Within r²SCAN+rVV10, tetragonal ditantalum silicide (101)/orthorhombic silver copper sulfide (010) (remark: this method failed a lab check: work of separation) is found to have a work of separation (WoS) of 2.53 J/m².

Within r²SCAN+rVV10, I4/mmm Pa(101) on Fm-3m TaN(100) is found to have a work of separation (WoS) of 3.64 J/m², a shortest nearest-neighbour distance across the interface of 2.31 angstrom and a contact potential difference Φ(film) − Φ(substrate) of 0.387 eV.

cubic CsHgF3 (110)/tetragonal copper indium diselenide (110) was studied in r²SCAN+rVV10, where its work of separation (WoS) equals 0.805 J/m², its shortest nearest-neighbour distance across the interface equals 2.09 angstrom and its interface dipole equals 0.236 eV.

cubic lead selenide (110)/orthorhombic lanthanum yttrium oxide (001) was studied in r²SCAN+rVV10, where its work of separation (WoS) equals 1.13 J/m² and its shortest nearest-neighbour distance across the interface equals 2.27 angstrom.

Within r²SCAN+rVV10, cubic magnesium oxide (100)/monoclinic SrBi2O4 (100) is found to have a work of separation (WoS) of 0.350 J/m², a shortest nearest-neighbour distance across the interface of 2.57 angstrom and an interface dipole of 0.372 eV.

Within r²SCAN+rVV10, the AgMg (110)/β-YF3-structured yttrium fluoride (010) interface (remark: this method failed a lab check: a work of adhesion's change between two substrates) is found to have an interfacial cleavage energy of 0.410 J/m², a W_adh (upper limit 2 × metal surface energy) of 0.407 J/m² and a θc of 129 °.

tetragonal titanium trialuminide (001)/orthorhombic LaRh (010) was studied in r²SCAN+rVV10, where its work of separation (WoS) equals 2.15 J/m², its shortest nearest-neighbour distance across the interface equals 2.56 angstrom and its contact potential difference Φ(film) − Φ(substrate) equals 1.60 eV.

Within r²SCAN+rVV10, cubic sodium (111)/cubic diiridium phosphide (111) is found to have a work of separation (WoS) of 1.60 J/m², a shortest nearest-neighbour distance across the interface of 2.83 angstrom and a contact potential difference Φ(film) − Φ(substrate) of -2.39 eV.

Cmcm YBO3(100) on P42/mnm MgH2(110) was studied in r²SCAN+rVV10, where its work of separation (WoS) equals 1.32 J/m², its shortest nearest-neighbour distance across the interface equals 2.01 angstrom and its interface dipole equals -2.11 eV.

cubic lead selenide (110)/tetragonal copper gallium sulfide (110) was studied in r²SCAN+rVV10, where its work of separation (WoS) equals 0.580 J/m², its shortest nearest-neighbour distance across the interface equals 2.44 angstrom and its interface dipole equals -1.11 eV.

Cd(0001) on W-ended WC(0001) (tungsten carbide structure) was studied in r²SCAN+rVV10, where its interfacial cleavage energy equals 2.26 J/m², its W_adh (upper limit 2 × metal surface energy) equals 0.919 J/m², its θc equals 0 ° and its film–substrate separation equals 2.63 angstrom.

Within r²SCAN+rVV10, I4/mcm Ta2B(101) on R-3m Bi2Se3(0001) (remark: this method failed a lab check: work of separation) is found to have a work of separation (WoS) of 2.36 J/m².

cubic rubidium auride oxide (100)/cubic rubidium oxide (100), coincidence cell 2 was studied in r²SCAN+rVV10, where its work of separation (WoS) equals 0.604 J/m², its shortest nearest-neighbour distance across the interface equals 2.53 angstrom and its interface dipole equals 0.634 eV.

Within r²SCAN+rVV10, indium monoselenide (0001) (P63/mmc)/cubic barium zirconate (100) is found to have a work of separation (WoS) of 0.355 J/m², a shortest nearest-neighbour distance across the interface of 3.20 angstrom and an interface dipole of -0.0953 eV.

Cmcm KCuO2(010) on Im-3 IrP3(110) was studied in r²SCAN+rVV10, where its work of separation (WoS) equals 0.657 J/m², its shortest nearest-neighbour distance across the interface equals 2.03 angstrom and its interface dipole equals -2.48 eV.

Within r²SCAN+rVV10, R-3m B6O(0001) on P42/mnm TiO2(101) is found to have a work of separation (WoS) of 3.46 J/m², a shortest nearest-neighbour distance across the interface of 1.41 angstrom and an interface dipole of 0.364 eV.